Formula & Symmetry & Functional & Result \\
\hline
La$_{4}$ZnAl$_{2}$ intermetallic & R$\bar{3}$m, no. 166 & r²SCAN & density of states at the Fermi level 0.95 per eV per atom \\
YScMg$_{6}$ intermetallic & P$\bar{6}$m2, no. 187 & r²SCAN & shortest Mg–Mg bond length 3.17 angstrom; nearest-neighbour Sc–Mg distance 3.19 angstrom; nearest-neighbour Y–Mg distance 3.22 angstrom \\